Within DFT-r2SCAN, trigonal Co5Te8 in P-3m1, No. 164 is found to have a maximum local magnetic moment of 1.83 μB, a spontaneous magnetization of 0.11 T, a magnitude of the spin polarisation P at the Fermi energy of 23 % and an energy by which FM order is favored over the best competing order of 16 meV per magnetic atom.